## antipolar orthorhombic (Pbca) HfO2 with N on 3.12% of the anion sites and H on 3.12% of the anion sites, σ = 0, Hf32O60N2H2 supercell
r2SCAN+rVV10 results
effective coordination number of H: 2.9
mean H bond length: 2.191 angstrom